First-principles data

crystal; space group; case; functional; result
SrYAlTiO₆; No. 7; -; HSE; theoretical electronic band gap 4.87 eV
CuMgFeO₃; No. 12; -; r2SCAN+U; V/N 10.7 A^3/atom
Cu₃AlAs₂; No. 8; -; r2SCAN+rVV10; "density ρ 6.19 g/cc; E_compound − E_competing phases 36 meV/atom; cohesion energy 3.88 eV per atom; density of states at the Fermi energy 0.23 per eV per atom"
NbMn₂; No. 194; j: 0.9, double counting: fixed, bands: r2scan, kelvin: 600; r2SCAN+DMFT at 600 K with J = 0.9 eV and a fixed double counting, paramagnetic; "DMFT spectral gap in the paramagnetic state 0.0 eV; largest screened local moment along one axis from paramagnetic DMFT 1.59 μ_B; largest single-axis instantaneous local moment from dynamical mean-field theory 2.62 μ_B"